Computed values

At the HSE06 level, sodium chromium vanadium nitride (Na₂CrVN₄) [I4̄] shows a largest absolute integrated magnetization in any Cr atomic sphere of 0.87 Bohr magnetons and a largest absolute integrated magnetization in any V atomic sphere of 0.21 Bohr magnetons.